Calculated properties

With scalar-relativistic LDA, we obtain for an isolated pair of neutral Tc and Re atoms (lowest electronic state found, spin-unrestricted) (remark: unlike r2SCAN's) a N<sub>α</sub> − N<sub>β</sub> at R = 0.6 Å of 2.